{"formula": "Cr6RhIr5", "sg": "Immm", "xc": "r²SCAN", "DOS at E_F [per eV per atom]": 1.24}
{"formula": "Pd3CuAl", "sg": "Cmcm", "xc": "r²SCAN", "DOS at E_F [per eV per atom]": 0.27}
{"formula": "Y2CuSn3", "sg": "Fmmm", "xc": "r²SCAN", "DOS at E_F [per eV per atom]": 0.32}
{"formula": "LaNi3Ga4", "sg": "P4/mmm", "xc": "r²SCAN", "DOS at E_F [per eV per atom]": 0.58}
{"formula": "Hf3Cu2Ga4", "sg": "C2/m", "xc": "r²SCAN", "DOS at E_F [per eV per atom]": 0.37}
{"formula": "Fe2Pd6Zn", "sg": "Fmmm", "xc": "r²SCAN", "DOS at E_F [per eV per atom]": 0.35}
{"formula": "Ba2Au3In", "sg": "Fmmm", "xc": "r²SCAN", "DOS at E_F [per eV per atom]": 0.65}
{"formula": "Sr2PtCuGa4", "sg": "Amm2", "xc": "r²SCAN", "DOS at E_F [per eV per atom]": 0.42}
{"formula": "CuCo2Se4", "sg": "C2/m", "xc": "r²SCAN", "DOS at E_F [per eV per atom]": 0.41}
{"formula": "YNiGe3", "sg": "Cmmm", "xc": "r²SCAN", "DOS at E_F [per eV per atom]": 0.25}
{"formula": "ScHfAs2", "sg": "R-3m", "xc": "r²SCAN", "DOS at E_F [per eV per atom]": 0.39}
{"formula": "Mn2Pt5Ge", "sg": "Pbam", "xc": "r²SCAN", "DOS at E_F [per eV per atom]": 0.15}